Computed values

clean (0001) surface of ruthenium, MoO2Cl2 adsorbed on a full inhibitor layer of (dimethylamino)trimethylsilane (bound by SiMe3(NMe2) → SiC5H14N* + ½ H2; 1.9 per nm²), slab cell with a surface area of 1.57 nm²; r2SCAN+rVV10 (remark: it binds more strongly between the inhibitors); shortest oxygen–ruthenium distance, from the molecule to the surface: 2.07 angstrom; vertical position of the precursor's Mo atom relative to the topmost non-hydrogen atom of the unperturbed layer, positive above: -0.7 angstrom; Q_Bader(adsorbate): -0.88 e
holes self-trapped as a peroxide in the +2 charge state in amorphous indium gallium oxide (In:Ga atomic ratio 1:1), charge +2, as a peroxide ion, with O bonded to Ga at 1.88 Å, and O bonded to Ga at 1.88 Å, In at 2.16 Å; DFT (r2SCAN) (remark: a learned potential made the glass); oxygen–oxygen bond length: 1.472 angstrom; largest harmonic vibrational wavenumber with only the defect atoms free to move: 910 cm-1; average Bader charge of those O atoms: -0.69 e
Bi-doped brookite TiO2 (2 Bi on Ti sites and 1 oxygen vacancy per 8 f.u.), most favorable arrangement found, no external stress; r2SCAN+rVV10 (remark: this method missed its lab check; the brookite cell is partly reconstructed; these methods wrongly put other TiO2 phases below rutile; the brookite cell's phonons weren't tested); energy relative to rutile: -81.2 meV per formula unit
Al3Sc (Pm-3m), Sc vacancy; RPBE + defect scattering theory (remark: not checked against measurements); specific residual resistivity (dilute limit): 12.7 μΩ cm per at.%
interstitial H near the interfaces of SiO2 on 4H-SiC(0001) and (000-1), 1.0 Å into the 4H-SiC from interface 1, the Si face, (0001), of 4H-SiC against SiO2, bonded to 1 C + 1 Si at charge +1, bonded to 3 Si at charge -1; hybrid DFT (HSE06) (remark: one site in one model; a metastable level; this method missed its lab check); (+1/0) charge transition level above the VBM of 4H-SiC: 2.50 eV; ε(+1/0) relative to the conduction band minimum of 4H-SiC, measured downward: 0.63 eV; thermodynamic transition level ε(+1/0) relative to the valence band maximum of amorphous SiO2: 4.67 eV; conduction band minimum of amorphous SiO2 minus the (+1/0) charge transition level: 2.80 eV
a-Al2O3 slab with 7.2 surface OH per nm², reaction SiCl4 → SiCl3* + Cl*, slab cell with a surface area of 1.11 nm²; rev-vdW-DF2//r2SCAN+rVV10 (remark: r2SCAN+rVV10 missed its lab check on barriers; a higher saddle may lie on the way; one patch of a glass that a learned potential made; other bonds change too; the slab has a lower form); transition-state energy relative to the separated reactants: -0.47 eV
bare Si(100), with buckled dimers (p(2×2)), C atom (in C2F3O2; bonded to 3 F and C) of reacted CF3COOH (split into C2F3O2 (on Si) and H (on Si)), coverage 0.85 per nm²; PBEsol ΔSCF on r2SCAN+rVV10 geometries (remark: other products may be lower; less sure, as electrons probably drifted into a level that the hole pulls down); C 1s core-level binding energy (CLBE, from the surface's pre-adsorption vacuum level, aligned to one measured peak): 296.34 eV
(100)-oriented orthorhombic Hf0.5Zr0.5O2 on amorphous SiO2, O atom (bonded to 2 Si at 1.60 to 1.63 Å with an angle of 139°; 2.0 Å into the amorphous SiO2 from the interface) in a stack; HSE06 ΔSCF (remark: atoms' shifts narrowly missed their lab check; one small model of the interface; the alloy is an ordered stand-in; includes this model's interface dipole); O 1s XPS chemical shift referenced to the mean line in the interior of the orthorhombic Hf0.5Zr0.5O2: 1.05 eV
zinc-blende Si0.5Ge0.5 (F-43m, no. 216), tungsten at an interstitial site, ordered phase of the alloy, minimum-energy defect configuration at each q; hybrid DFT (HSE06) (remark: not checked against measurements); defect relaxation volume for q = 0: 4.3 Å3; strain derivative of the formation energy in charge state 0 under tensile biaxial strain in the (001) plane: -30 meV/%; ∂E_form/∂ε for [110] uniaxial loading with free lateral relaxation, tensile strain positive, charge 0: -14 meV/%
single Pb atom on suspended graphene with one C vacancy and N substituted at all 3 rim sites; RPBE on r2SCAN+rVV10 geometries (remark: not checked against measurements); out-of-plane migration barrier through the layer from the landing site: 5.78 eV
formation of [ZnCl4]²⁻ from [ZnCl3(H2O)]⁻ and Cl⁻ with loss of H2O in aqueous solution; DLPNO-CCSD(T)/CBS//B3LYP-D4 plus ωB97M-V/SMD solvation with no outer waters (remark: the same calculation in ωB97M-V/SMD missed its lab check; the method's mean absolute error on like measurements is 9.5 log units); log stability constant (log₁₀ K) at 25 °C: 5.4
m-Hf0.5Zr0.5O2 (110) slab in vacuum (P21/c, 8 cation layers), Hf and Zr ordered on alternate planes, bare 1×2 slab; one-shot HSE06 on r2SCAN+rVV10 orbitals and geometries (remark: not checked against measurements; the k-mesh can miss a band edge); ionisation energy on the higher-vacuum-level side: 6.72 eV; ionisation energy on the lower-vacuum-level side: 6.67 eV; EA (higher-vacuum-level surface): 1.49 eV; E_vac − E_CBM on the side where the vacuum level is lower: 1.44 eV; theoretical band gap (counting any surface states): 5.23 eV
Si-N cleavage reaction in the SiN_x wet etch by aqueous H2SO4 (model cluster Si(NHSiH3)2(OH)-NHSiH3), associative alternative to the most favorable pathway found, 1 M etchant as a preformed complex, 3 added explicit waters; ωB97M-V/SMD//B3LYP-D4 (remark: this method missed its lab check; ωB97M-V's Si-N barriers are far below those from measured etch rates); ΔG‡(25 °C, largest rise from reactants or any earlier minimum): 23.0 kJ/mol
the reaction Ti(N(CH3)2)Cl2* → TiCl2* + N(CH3)2* on Al-terminated Al3Ti(110); RPBE//rev-vdW-DF2; activation barrier relative to the adsorbed reactant: 0.85 eV
an adlayer of SiCl on Ni(111), 0.85 nm² cell; r2SCAN+rVV10//rev-vdW-DF2 (remark: not checked against measurements); ΔEf per adsorbate at θ = 1.2 nm⁻² (ref. SiH4(g), HCl(g), H2(g)): -2.20 eV; ΔEf per adsorbate at θ = 3.5 nm⁻² (ref. SiH4(g), HCl(g), H2(g)): -2.27 eV; ΔEf per adsorbate at θ = 4.7 nm⁻² (ref. SiH4(g), HCl(g), H2(g)): -2.28 eV; ΔEf per adsorbate at θ = 5.9 nm⁻² (ref. SiH4(g), HCl(g), H2(g)): -2.27 eV; ΔEf per adsorbate at θ = 7.1 nm⁻² (ref. SiH4(g), HCl(g), H2(g)): -2.26 eV; ΔEf per adsorbate at θ = 8.3 nm⁻² (ref. SiH4(g), HCl(g), H2(g)): -2.24 eV
rupture of the Ge–H bond in Ge(GeH3)F2-H (a cluster representing germanium) on reaction with HF2⁻ in aqueous medium, associative pathway, 3 additional explicit waters, etchant concentration 1 mol/L; LC-ωPBE-D3(BJ)/SMD//B3LYP-D4 (remark: this method missed its lab check; no saddle was found, so a constrained structure stands in for it); Gibbs energy of activation Δ‡G for TS1 measured from the isolated reactants (formation of the Ge-F bond, 25 °C): 33.8 kJ/mol
InGaZnO4 quenched into the amorphous state at 3 K ps⁻¹, O atom (bonded to 3 In and 1 Zn at 1.90 to 2.45 Å), defect-free, melt-quenched sample 7; LAK on r2SCAN geometries (remark: such values missed their lab check; a learned potential made the glass); ¹⁷O C_Q: 2.59 MHz
N on O's site in amorphous In-Ga-Zn oxide (In:Ga:Zn = 2:3:1), at an O site originally bonded to Ga at 1.84 Å, Ga at 1.87 Å, In at 2.07 Å; HSE06 (relaxed in HSE06) (remark: a learned potential made the glass; not checked against measurements, and a related check on crystals missed; one site in one model; the glass itself moved as HSE06 relaxed it); reaction energy for filling the oxygen vacancy with ½N2 (charge state 0 → -1, Fermi level at the CBM, negative if favorable): 0.23 eV; reaction energy for filling the oxygen vacancy with ½N2 (charge state +2 → -1, Fermi level at the CBM, negative if favorable): -1.47 eV
isolated Co atom on suspended defect-free single-layer h-BN, strained 2% biaxially in tension; rev-vdW-DF2 on r2SCAN+rVV10 geometries (remark: not checked against measurements; assumes that the spin changes freely); out-of-plane migration barrier through the layer from the landing site: 4.55 eV
β-Si3N4(0001) (NH2: 6.0 nm⁻², NH: 6.0 nm⁻²), band of the symmetric N-H stretch of weakly hydrogen-bonded NH2 bonded to Si (5 modes per cell) at the reacting site before the step Mo(CO)6 → Mo(CO)5* + CO, A_cell = 1.5 nm²; DFT-PBEsol; average interatomic distance in the bonds that stretch: 1.023 angstrom
interstitial-type H defect near the boundary of non-crystalline Al2O3 on non-crystalline InGa3Zn2O8, site in a-InGa3Zn2O8 at 4.0 Å from interface no. 1, bound to 1 O in the +1 state and to 1 Ga plus 1 Zn in the -1 state, Fermi energy at the a-InGa3Zn2O8 valence band edge, vs. H2 molecules; HISS (remark: one site in one model; not checked against measurements); defect formation energy in charge state +1: -3.86 eV
Mo in place of one Si atom 3.1 Å below the Ni-terminated δ-Ni2Si(100) surface, axes b < a < c; r2SCAN+rVV10 on rescaled rev-vdW-DF2 geometries (remark: the same calculation in rev-vdW-DF2 missed its lab check on pure metals; the clean slab may be magnetic); E_sub (Mo replacing Si, solid Mo and Si as references): 3.01 eV
bixbyite In2O3 (Ia-3, no. 206), zirconium substitutional on indium, indium site of C2 point symmetry, charge q = +1, scattering from mobile carriers omitted, [defect] = 1 × 10²⁶ m⁻³; HSE06 (partly with r2SCAN force constants) + T-matrix and Boltzmann transport (remark: the same calculation in r2SCAN missed its lab check on dopants that give free carriers); mode-averaged phonon scattering rate at 0.5 THz due solely to defect-induced mass disorder: 0.00062 ns⁻¹; mode-averaged phonon scattering rate at 1 THz due solely to defect-induced mass disorder: 0.0098 ns⁻¹; mode-averaged phonon scattering rate at 1.5 THz due solely to defect-induced mass disorder: 0.051 ns⁻¹; mode-averaged phonon scattering rate at 2 THz due solely to defect-induced mass disorder: 0.18 ns⁻¹; mode-averaged phonon scattering rate at 3 THz due solely to defect-induced mass disorder: 1.2 ns⁻¹; mode-averaged phonon scattering rate at 4 THz due solely to defect-induced mass disorder: 5.3 ns⁻¹
gas-phase electron-impact dissociative ionization MoOBr4 + e⁻ → O⁺ + MoBr4 + 2e⁻; PBE0-D3(BJ)//ωB97X-D3(BJ) (remark: not checked against measurements); thermodynamic energy threshold E_thr at 0 K: 18.20 eV
GaN (wurtzite), In content 25% of cation sites, unstressed, disorder represented by a single Ga36In12N48 quasirandom cell; DFT (r2SCAN) (remark: not checked against measurements); static dielectric constant perpendicular to c at fixed strain: 10.47; clamped static relative permittivity along the c axis: 11.64
gas-phase reaction Sn(NMe2) → Sn + NMe2; CCSD(T)//PBE0-D3(BJ) (remark: not checked against measurements; spin-orbit coupling is treated only roughly); ΔH_diss(298 K) of the bond: 235.9 kJ/mol
an adatom of Pd on free-standing monolayer 1T-PtSe2; r2SCAN+rVV10 (remark: such values missed their lab check); E(0/+) - E_VBM: 0.06 eV; E_CBM - E(0/+): 1.51 eV; charge-state transition energy E(+1/0) on the absolute vacuum scale: -5.89 eV; E(-/0) - E_VBM: 1.72 eV; E_CBM - E(-/0): -0.15 eV; charge-state transition energy E(0/-1) on the absolute vacuum scale: -4.23 eV
N on O's site in amorphous Ga-Zn oxide (Ga:Zn = 1:5), charge 0, with N bonded to Ga at 1.86 Å, Zn at 1.92 Å, Zn at 1.97 Å; DFT (r2SCAN) (remark: a learned potential made the glass); Bader charge on that N atom: -1.16 e
a-HfO2 slab with 6.7 surface OH per nm², dimethylbis(methylcyclopentadienyl)hafnium adsorbed on a full inhibitor layer of aniline (bound by aniline + OH* → C6H6N* + H2O; 4.2 per nm²), slab cell with a surface area of 1.19 nm²; optB88-vdW//r2SCAN+rVV10 (remark: not checked against measurements; crowded by its periodic images; one patch of a glass that a learned potential made); energy change on adsorption of the intact molecule (negative if bound): -0.96 eV
aqueous cleavage of the Si-Cl bond of Si(OSiH3)3-Cl (a cluster model of SiO2 with leftover Cl) by acid hydrolysis with H3O⁺, associative pathway, 3 additional explicit waters, etchant concentration 1 mol/L; LC-ωPBE-D3(BJ)/SMD//B3LYP-D4 (remark: this method missed its lab check; probably too high, as the hydronium must stay beside the bond); ΔG‡(25 °C, largest rise from reactants or any earlier minimum): 82.7 kJ/mol; common logarithm of the transition-state theory (TST) rate per bond per second in 1 molar etchant at 25 °C: -1.7
amorphous indium gallium zinc oxide with an atomic ratio of In:Ga:Zn = 2:2:1, In atom (bonded to 4 O; 3.92 Å from the defect) at interstitial H (charge +1; as a hydroxyl; nearest metals In at 2.5 Å, In at 2.7 Å, In at 2.7 Å, In at 2.7 Å and Zn at 2.7 Å); DFT (r2SCAN) (remark: not checked against measurements; a learned potential made the glass; includes a lasting rearrangement of the glass; without the cell's charged background, about 0.2 eV higher per unit of positive charge; with the core hole its sign may differ); In 1s XPS binding energy shift (initial-state approximation) referenced to the mean of all In sites in the defect-free film: 0.38 eV; initial-state In 1s core-level shift (CLS) from the same atom's binding energy in the pristine structure: 0.00 eV
phosphorus-doped SiGe (F-43m) with a dopant concentration of 7.3×10²⁰ atoms/cm³ (3.12% of the germanium replaced), atomically ordered alloy, neutral dopants on a regular lattice, r2SCAN cell of the dopant-free crystal, SOC off; LAK on r2SCAN geometries (remark: not checked against measurements); relative band velocity at EF (doped/undoped, with the dopant-array band-folding correction): 0.94; Fermi-surface spectral weight of the unfolded band: 85 %; P contribution to the band at the Fermi level: 6.2 %; site-projected band weight at the Fermi surface (replaced atom, before doping): 1.7 %